First-principles data

Cs2Li2GeO4 (P-1), p-type carriers / HSE06+SOC (remark: The holes are so heavy that they may hop rather than move in bands, which the calculation assumes) / S (600 K, doping 1e+18 cm⁻³): 776 μV/K / S (600 K, doping 1e+19 cm⁻³): 578 μV/K / S (600 K, doping 1e+20 cm⁻³): 380 μV/K / S (600 K, doping 1e+21 cm⁻³): 185 μV/K
Hf(AsO4)F (C2/m), temp. 300 K / r2SCAN / a-axis lattice thermal conductivity of a single 100 nm grain: 3.7 W m-1 K-1 / grain-interior phonon thermal conductivity parallel to b at 100 nm grain size: 3.5 W m-1 K-1 / intragrain lattice thermal conductivity along c for a grain size of 100 nm: 3.3 W m-1 K-1
Sr5CaO6 (C2/m), at 600 K / r2SCAN / lattice thermal conductivity: 3.2 W m-1 K-1 / κL (isotopically pure): 3.2 W m-1 K-1 / κL at 100 nm grain size: 2.3 W m-1 K-1 / thermal diffusivity of the lattice: 1.3 mm²/s / heat capacity at constant volume (Cv): 2.42 MJ/(m³ K) / mode-heat-capacity-weighted average anharmonic linewidth as a percentage of frequency: 7.6
Co2FeF6 (P42/mnm) / r2SCAN+U / one-dimensional rms displacement of Co atoms at 0 K: 0.041 Å / one-dimensional rms displacement of Fe atoms at 0 K: 0.042 Å / one-dimensional rms displacement of F atoms at 0 K: 0.064 Å